transition-state theory on r²SCAN+rVV10 predicts that the reaction Si-O + H2O → Si-OH + H-O of one molecule with one Si-O bond in amorphous HfSiO4 network (at one 1.62 Å bond picked as typical, with the attacked Si bonded to 4 O, and the leaving O to 2 Si at an angle of 133° to the bond) (remark: not checked against measurements; a learned potential made the glass; may be several orders of magnitude too high; the search is unsure in glasses with a metal; no tunnelling or back reaction) has a log10 of the rate constant in s⁻¹ (once the molecule is beside the bond, 25 °C) of -17.1 and a log10 of the rate per bond in s⁻¹ (in equilibrium with the gas at 1 bar, 25 °C) of -17.9.
harmonic transition-state theory on optB88-vdW//rev-vdW-DF2 gives CH3CH* decomposition to CH3* + CH* on an Si-terminated PtSi(011) slab with axes labelled so that b < a < c (remark: the same calculation in rev-vdW-DF2 missed its lab check on barriers) a log10 of the forward rate constant in s⁻¹ (200 °C) of -11.0, a log10 of the forward rate constant in s⁻¹ (300 °C) of -6.8 and a log10 of the forward rate constant in s⁻¹ (400 °C) of -3.8.
transition-state theory on r²SCAN+rVV10 gives the reaction N-SiH2(NEt2)* + N → N-SiH(NEt2)* + NH (hydrogen abstraction by a radical; following N-H* + SiH2(NEt2)2 → N-SiH2(NEt2)* + HNEt2; the grafted Si is bonded to one NH of the surface) on β-Si3N4(0001) surface with 6.0 NH2/nm² and 6.0 NH/nm² (1.50 nm² cell) (remark: not checked against measurements; the products lie above the transition state) a log10 of the rate of crossing the barrier in s⁻¹ (from the gas at 1 Torr, per free site, 100 °C) of 3.5, a log10 of the rate of crossing the barrier in s⁻¹ (from the gas at 1 Torr, per free site, 200 °C) of 3.8, a log10 of the rate of crossing the barrier in s⁻¹ (from the gas at 1 Torr, per free site, 300 °C) of 4.0, a log10 of the rate of crossing the barrier in s⁻¹ (from the gas at 1 Torr, per free site, 400 °C) of 4.2 and a log10 of the rate constant of crossing the barrier in s⁻¹ (from the adsorbed state, 100 °C) of 9.7.
scalar-relativistic r²SCAN gives an isolated pair of neutral C and Ar atoms (lowest electronic state found, spin-unrestricted) a net number of unpaired spins (1.4 Å apart) of 2, a net number of unpaired spins (1.5 Å apart) of 2, a net number of unpaired spins (1.6 Å apart) of 2, a net number of unpaired spins (1.8 Å apart) of 2, a net number of unpaired spins (2 Å apart) of 2 and a net number of unpaired spins (2.2 Å apart) of 2.
HISS gives O vacancy near the amorphous HfO2/amorphous In3GaZn2O8 interface (2.0 Å into the amorphous HfO2 from interface 1, at a site bonded to 2 Hf + 1 Zn) (remark: one site in one model; shallow levels aren't counted; a lower structure may be missing) a stable charge across the gap of amorphous In3GaZn2O8 of 2 e.
ωB97M-V/SMD//B3LYP-D4 predicts that the aqueous cleavage of the Sn-O bond of Sn(OH)3-OSn(OH)3 (a cluster model of SnO2) by NH3 (3 further explicit waters, etchant at 1 mol/L, a path on which the metal first binds the new group) (remark: this method missed its lab check; the metal has fewer neighbors than in many solids, so may react far more easily than its film; the metal may hold too few waters; ωB97M-V's barriers on metals are below measured ones; forms with a further bridge, which can be much lower, were left out) has a Gibbs energy barrier at 25 °C (largest rise from the reactants or any minimum reached first) of 55.6 kJ/mol and a log10 of the Eyring rate per bond in s⁻¹ (25 °C, 1 mol/L of etchant) of 3.0.
PBEsol ΔSCF on r²SCAN geometries gives a vacancy of O next to a vacancy of O in rutile GeO2 [P42/mnm] (charge 0, atom: Ge with 4 O at 1.86 to 1.98 Å, 1.7 Å from the defect) (remark: such values missed their lab check) a core-level Ge 2p binding-energy shift (relative to the perfect crystal) of -1.07 eV.
r²SCAN ΔSCF on HSE06 geometries gives an N atom (bonded to 3 Si at 1.71 to 1.84 Å; 5.7 Å into the amorphous Si3N4 from the interface at the metal face (0001) of Al0.25Ga0.75N) in a stack of Al0.25Ga0.75N with Si3N4 films on its polar faces (remark: atoms' shifts narrowly missed their lab check; one small model of the interface; includes this model's interface dipole) a core-level N 1s binding-energy shift (relative to the mean line inside the Al0.25Ga0.75N) of 0.24 eV.
LAK predicts that intermetallic Pt2Al [Pmma] (r2SCAN structure, axes b < c < a) has a product ρλ of resistivity and mean free path (constant mean free path, along a) of 51.5 ×10⁻¹⁶ Ω m², a product ρλ of resistivity and mean free path (constant mean free path, along b) of 40.1 ×10⁻¹⁶ Ω m², a product ρλ of resistivity and mean free path (constant mean free path, along c) of 72.3 ×10⁻¹⁶ Ω m² and a product ρλ of resistivity and mean free path (constant mean free path, from the conductivity's mean over directions) of 51.6 ×10⁻¹⁶ Ω m².
r²SCAN predicts that interstitial B at the Σ11 (113)[1-10] symmetric tilt grain boundary in L12 Al3Sc (0.9 solute atoms per nm²) has a shortest B-Al distance of 2.18 Å, a shortest B-Sc distance of 2.72 Å, a Bader charge of the B solute of -3.70 e and an expansion normal to the boundary, relative to the clean one of -0.01 Å.
r²SCAN ΔSCF on r²SCAN+rVV10 geometries predicts that an O atom (bonded to 2 Ta of the surface; one of 2 alike) of reacted O3 (split into 3 × O (on Ta)) on clean, distorted cubic TaN(100) surface (coverage 0.65 per nm²) (remark: its lab check passed, but had no case like this; the thin slab distorts; the surface is metastable, as it has a lower form; the slab is probably too thin, so it may be 0.4 eV off; other products may be lower) has a core-level O 1s binding energy (from the Fermi level, calibrated to one measured line) of 530.13 eV.
r²SCAN+rVV10 gives polar orthorhombic HfO2 (space group 29) with cation-site Co at 3.12% and compensating O vacancies on 1.56% of the O sublattice (stress-free, one quasi-random Hf31CoO63 cell, single domain, axis 1 the long one and 3 along the polarization as counted from fluorite) (remark: not checked against measurements) a piezoelectric constant e33 of -1.28 C/m², a piezoelectric constant e31 of -1.46 C/m², a piezoelectric constant e32 of -1.45 C/m², a piezoelectric constant e15 of -0.23 C/m² and a piezoelectric constant e24 of 0.60 C/m².